Computed values

We ran PBEsol on HSE06 geometries on substitutional Pt in diamond cubic silicon (charge -1, spin 1/2, about C1 symmetry, nucleus: Si with 1 Pt at 2.31 Å and 3 Si at 2.31 to 2.41 Å, 2.31 Å from the atom with the most spin) (remark: not the lowest state that a search found; the ground state is unsure) and found that its Voronoi spin population of the atom is 0.016 electrons.